r2SCAN+rVV10 run on Sb4SnTe7 [P-3m1], Sb-121 Moessbauer spectrometry finished: mean isomer shift δ with respect to InSb = -6.14 mm/s
r2SCAN+rVV10 run on C15H15MnN4O5 [P-1] finished: conduction-band density-of-states effective mass = 6.7 m_e, electron effective density of states (Nc) at 300 K = 4.4e+20 per cm³, E_CB2 − E_CB1 = 0.00 eV, effective mass of a hole (m*h) = 45 m_e, valence-band density-of-states effective mass = 17 m_e, effective density of states at the valence band edge at 300 K = 1.8e+21 per cm³
DFT (r2SCAN) run on Ag3La3Pd [Imm2] finished: perceptual lightness L* = 75, CIE a* = 0.00, CIELAB b* = 5, chroma (C*ab) = 5
DFT (r2SCAN) run on Bi2CuO6Ti [P21/c] finished: B0 = 122 GPa
r2SCAN shifted to the HSE06 gap + spin-orbit coupling run on AtHSr [P4/nmm] finished: photon energy hν at the 1 per micron onset of direct absorption = 3.33 eV, theoretical E_onset − Eg = 0.33 eV, photon energy hν at the 10 per micron onset of direct absorption = 3.79 eV, direct optical absorption coefficient α at λ = 589 nm = 0.00 per μm, photovoltaic efficiency limit of a 0.5 μm film from direct optical transitions = 1.9 %
r2SCAN+U+rVV10 run on Cl6CrKV [P-31c] finished: electric field gradient Vzz at K = -1.44 ×10²¹ V/m², asymmetry parameter η of the K EFG tensor = 0.00, abs(CQ) for K = 2.10 MHz, max. NQR freq. (K) = 1.05 MHz, electric field gradient Vzz at Cr = 0.32 ×10²¹ V/m², asymmetry parameter η of the Cr EFG tensor = 0.00
DFT (r2SCAN) run on O6SbTaTi [P-31c] finished: distance between the nearest titanium and oxygen atoms = 1.96 Å, distance between the nearest tantalum and oxygen atoms = 1.99 Å, distance between the nearest antimony and oxygen atoms = 2.31 Å
r2SCAN+U shifted to the HSE06 gap run on BiFe2ScO6 [R3] finished: photon energy hν at the 1 per micron onset of direct absorption = 3.21 eV, theoretical E_onset − Eg = 0.16 eV, photon energy hν at the 10 per micron onset of direct absorption = 3.33 eV, direct optical absorption coefficient α at λ = 589 nm = 0.00 per μm, photovoltaic efficiency limit of a 0.5 μm film from direct optical transitions = 2.6 %
r2SCAN+rVV10 run on Mo3Se6Te2W [P-6m2] finished: occupation n_5d per W atom = 5.0, occupied W 5d band centre relative to the VBM = -3.37 eV, occupation n_4d per Mo atom = 5.3, occupied Mo 4d band centre relative to the VBM = -2.97 eV, occupation n_5s per Te atom = 1.8, occupied Te 5s band centre relative to the VBM = -11.37 eV
DFT (r2SCAN) run on CMoV [P3m1] finished: volume-specific absorption cross-section σ_abs/V of a small sphere in H₂O (400–700 nm) = 10 μm²/μm³, volume-specific absorption cross-section σ_abs/V of a small sphere in H₂O (700–1350 nm) = 4.1 μm²/μm³
DFT (r2SCAN) run on Fe2TaTi [P4/mmm] finished: N(EF) with SOC = 0.55 per eV per atom, cohesive energy per atom with spin-orbit coupling (SOC) = 5.48 eV per atom
DFT (r2SCAN) run on Zr3NiAs2 [Pnma] finished: maximum ρλ over the transport axes = 59.1 ×10⁻¹⁶ Ω m²
DFT (r2SCAN) run on Co3Y4Zn [Pmm2] finished: average QTAIM charge of Y = 1.46 e, average QTAIM charge of Co = -1.49 e, average QTAIM charge of Zn = -1.38 e
r2SCAN+rVV10 run on Sr2NiZn [R3m] finished: reflectance at 450 nm = 53 %, reflectance at 550 nm = 60 %, reflectance at 633 nm = 58 %, reflectance at 650 nm = 59 %
r2SCAN+rVV10 shifted to the HSE06 gap run on Cl6PbRbSc [P-31c] finished: static refractive index n(0) = 1.76, optical dielectric constant = 3.11, refractive index at 589 nm = 1.80, long-wavelength birefringence = 0.062, birefringence (λ = 589 nm) = 0.072, Abbe number = 27
r2SCAN+rVV10 run on In3Te [Imma] finished: 11 component of the elastic stiffness tensor in Voigt notation = 58.3 GPa, 12 component of the elastic stiffness tensor in Voigt notation = 31.2 GPa, 13 component of the elastic stiffness tensor in Voigt notation = 18.6 GPa, 22 component of the elastic stiffness tensor in Voigt notation = 51.8 GPa, 23 component of the elastic stiffness tensor in Voigt notation = 26.4 GPa, 33 component of the elastic stiffness tensor in Voigt notation = 67.9 GPa
DFT (r2SCAN) run on GaNi3Y4 [Pmm2] finished: maximum ρλ over the transport axes = 64.9 ×10⁻¹⁶ Ω m²
DFT (r2SCAN) run on RhSbY4 [P21/m] finished: Y 4d partial density of states at the Fermi level per eV per Y atom = 0.91, Rh 4d partial density of states at the Fermi level per eV per Rh atom = 0.19, Sb 5s partial density of states at the Fermi level per eV per Sb atom = 0.024, Sb 5p partial density of states at the Fermi level per eV per Sb atom = 0.14
hybrid DFT (HSE06) run on Cd2NaSb3Sr2 [Pnma] finished: theoretical lowest direct bandgap = 0.73 eV, theoretical Eg (with SOC) = 0.53 eV, theoretical smallest same-k valence-to-conduction gap with SOC = 0.53 eV
DFT (r2SCAN) run on Ga2Sm3 [I4/mcm] finished: nearest-neighbour spacing d(Ga–Ga) = 2.78 Å, distance between the nearest samarium and gallium atoms = 2.98 Å
r2SCAN+rVV10 run on BaK4S8V2 [Ibam] finished: electric field gradient Vzz at Ba = 3.31 ×10²¹ V/m², asymmetry parameter η of the Ba EFG tensor = 0.72, abs(CQ) for Ba = 18.9 MHz, max. NQR freq. (Ba) = 10.2 MHz, electric field gradient Vzz at V = 1.18 ×10²¹ V/m², asymmetry parameter η of the V EFG tensor = 0.95
DFT (r2SCAN) run on Ga2RhSr [Pnma] finished: nearest-neighbour spacing d(Ga–Ga) = 2.58 Å, distance between the nearest rhodium and gallium atoms = 2.59 Å, distance between the nearest strontium and rhodium atoms = 2.96 Å
DFT (r2SCAN) run on Cr5InS8 [P1] finished: electron effective mass at 7° from the a axis = 0.35 m_e, electron effective mass m* along a direction tilted 12° from the reciprocal axis b* = 3.2 m_e, electron effective mass along a direction 14° from [001] = 8.9 m_e
DFT (r2SCAN) run on AlCHf3 [Cmcm] finished: N(EF) with SOC = 0.49 per eV per atom, cohesive energy per atom with spin-orbit coupling (SOC) = 6.54 eV per atom